DFT results

Formula	Symmetry	System	Method	Remark	Work function [eV]
MnIr₂Al₄	-	(0001)-oriented slab, thickness: approx. 13 Å, indexing: ordered cell, substitution: Ga for outermost Al	HSE03	doubtful	4.3
FePd2Cu	P4/mmm	(110) surface, 5.8 Å film	r²SCAN	-	4.7
NaCl-type ruthenium monohydride	-	(110) face, 7.0 Å thin film	HISS	-	4.5
HfV2P	Cmcm	(100) surface, 8.3 Å film	HSE	-	3.4
MgMoN₂	#194	(112̄0) face, 4.3 Å thin film	GGA-PBEsol	-	3.9
MoRh₄Pt₄	#139	(110) face, 11.5 Å thin film	r2SCAN+D3(BJ)	-	5.1
ordered Hf₀.₂₅Zr₀.₅Ti₀.₂₅Te₂	#10	free-standing 2D crystal, 1L	MVS	-	5.1
Mn₃Co	-	(0001)-oriented slab, thickness ≈ 8 Å, Ru substituted for the outermost Co	HSE	-	5.1
La₂Ir	-	(101̄0)-oriented slab, with a thickness of about 11 Å	PBEsol+SOC	-	2.6
BaAl₂Ge₂	#139	(100) face, 4.3 Å thin film	HSE	-	3.8
NiAu₂In	#139	(100) face, 6.1 Å thin film	HSE	-	4.7
L12 TiIr₃	-	(311) face, 4.6 Å thin film	HSE	-	4.5